* HfRhIrAl [I-4m2]: DFT-r2SCAN imaginary part of the dielectric constant due to interband transitions at 0.5 eV 12, imaginary part of the dielectric constant due to interband transitions at 0.75 eV 13, imaginary part of the dielectric constant due to interband transitions at 1 eV 14, imaginary part of the dielectric constant due to interband transitions at 1.25 eV 13, imaginary part of the dielectric constant due to interband transitions at 1.5 eV 14, imaginary part of the dielectric constant due to interband transitions at 2 eV 18